Calculated properties

Q: What does DFT-r2SCAN give for a (100)-oriented monoclinic As₃Mo₂ surface (C2/m) (top layer As, then As and As)?
A: The E_vac − EF is 5.29 eV.

Task: estimate the DFT-r2SCAN result for a (100)-oriented B2 TlYb surface (top layer Yb, then Tl and, on the other side, top layer Tl, then Yb).
Answer: average surface energy 0.96 J/m^2 and half the trace of the mean surface stress tensor (tensile positive) 0.3 N/m

Q: What does DFT-r2SCAN give for the (0001) surface of NiAs-type MoN (P63/mmc) (ending in Mo over N)?
A: The E_vac − EF is 4.82 eV.
Experiment gives MoN (phase not stated) a work function of 5.33 eV (capacitor top electrode material).

Task: estimate the r2SCAN with HSE06 band edges result for an Al-on-N antisite in 4H-AlN (P6₃mc) (site 2a: 0 0 0.31) (remark: further charges may be stable).
Answer: (0/-1) charge transition level below the CBM 1.34 eV, (-1/-2) charge transition level above the VBM 4.81 eV and (-1/-2) charge transition level below the CBM 0.49 eV

Task: estimate the r2SCAN with HSE06 band edges result for interstitial H in GeSi2O6 (C2/c) (in the growth that favours it most).
Answer: formation energy (EF = Eg/2) 1.06 eV

Q: What does DFT-HSE06 give for B replacing Si in orthorhombic SiSr₂ (remark: further charges may be stable)?
A: The (+2/0) charge transition level above the VBM is 0.43 eV, the (+2/0) charge transition level below the CBM is 0.39 eV, the (0/-1) charge transition level above the VBM is 0.61 eV and the (0/-1) charge transition level below the CBM is 0.20 eV.

Task: estimate the r2SCAN+U result for a (100)-oriented melilite-type Ba₂FeGe₂O₇ surface (top layer Ba, then O and GeO, from the bulk band edges).
Answer: CBM depth below vacuum -0.04 eV

Q: What does r2SCAN+rVV10 with HSE06 band edges give for H at an interstitial site in monoclinic F₈Sn₃ (P2₁/c) (defect formation energy minimized over growth conditions)?
A: The defect formation energy of the +1 charge state for EF at the valence band edge is -0.72 eV, the defect formation energy of the 0 charge state for EF at the valence band edge is 2.40 eV and the defect formation energy of the -1 charge state for EF at the valence band edge is 4.25 eV.

Q: What does r2SCAN+rVV10 give for a (100)-oriented orthorhombic Ba₂S₃Zn surface (Pnma) (top layer a half-occupied layer of Ba, then S)?
A: The energy of filled surface states above the top of the valence band is 0.17 eV and the mean in-plane tensile surface stress is 0.2 N/m.

Q: What does DFT-HSE06 give for a (111)-oriented C-type Ho₂O₃ surface (top layer 3 O, then 3 O and 3 O, from the bulk band edges) (remark: 4f levels left out)?
A: The ionisation energy is 6.97 eV.

Task: estimate the DFT-r2SCAN result for a neutral missing Ge atom in tetragonal CGeMn₃ (I4/mcm) (Ge-rich).
Answer: formation energy of the unrelaxed defect 2.08 eV and change in total magnetic moment 1.4 μB

Q: What does r2SCAN with HSE06 band edges give for B vacancy in BaZn(BO3)F (P-6) (remark: further charges may be stable)?
A: The (+2/+1) charge transition level above the VBM is 1.08 eV, the (+2/+1) charge transition level below the CBM is 4.39 eV, the (+1/0) charge transition level above the VBM is 2.75 eV, the (+1/0) charge transition level below the CBM is 2.72 eV, the (0/-1) charge transition level above the VBM is 2.80 eV and the (0/-1) charge transition level below the CBM is 2.67 eV.

Task: estimate the DFT-HSE06 result for a Ga self-interstitial in monoclinic ordered In₀.₂₅Ga₀.₇₅N (Cm) (remark: further charges may be stable).
Answer: (+3/+2) charge transition level above the VBM 2.02 eV, (+3/+2) charge transition level below the CBM 0.16 eV, (+2/+1) charge transition level above the VBM 2.11 eV, (+2/+1) charge transition level below the CBM 0.07 eV, (+1/0) charge transition level above the VBM 2.16 eV and (+1/0) charge transition level below the CBM 0.02 eV

Task: estimate the r2SCAN with HSE06 band edges result for an Al-on-P antisite in monoclinic Al₂Ca₃P₄ (C2/c) (Wyckoff position 8f (0.11, 0.33, 0.48)) (remark: further charges may be stable).
Answer: (+4/+3) charge transition level above the VBM 0.18 eV, (+4/+3) charge transition level below the CBM 1.74 eV, (+3/+1) charge transition level above the VBM 0.46 eV, (+3/+1) charge transition level below the CBM 1.47 eV, (+1/0) charge transition level above the VBM 0.58 eV and (+1/0) charge transition level below the CBM 1.35 eV

Task: estimate the DFT-HSE06 result for a (112̄0)-oriented rhombohedral In₂Mg₃Se₆ surface (R3) (top layer In₂Se₃, then Mg₂Se₂, from the bulk band edges).
Answer: ionisation energy 6.44 eV

Q: What does r2SCAN with HSE06 band edges give for Mg replacing Li in ferroelectric LiO₃Ta (defect formation energy minimized over growth conditions) (remark: further charges may be stable)?
A: The defect formation energy of the +1 charge state for EF at the valence band edge is -4.34 eV.